Calculated properties

At the MS1 level, SnPbHgO$_{2}$Cl$_{2}$ (space group No. 8) shows an E$_{f}$ of -0.95 eV per atom.

According to PBEsol, the neutral B$_\text{i}$ defect in SrMg$_{8}$Ir$_{4}$ (space group No. 139) (52-atom supercell, elemental reference states) (remark: doubtful: the cells may differ in a second way, such as a distortion that only some of them made, so their differences needn't come from the stated change) has a formation enthalpy of 0.28 eV.